Computed values

1. bare bixbyite Y2O3(111), surface Y atom (bonded to 5 O, and to 2 O of the adsorbate; 1.1 Å below the adsorbate-free surface's top heavy atom) beside reacted hexafluoroacetylacetone (enol) (split into C5HF6O2 (on Y) and H (on O)), coverage 0.52 per nm²: r2SCAN on r2SCAN+rVV10 geometries (remark: other products may be lower) Bader effective charge of yttrium in the ground state 2.23 e, Y Bader charge (core-hole state, incl. hole charge) 2.55 e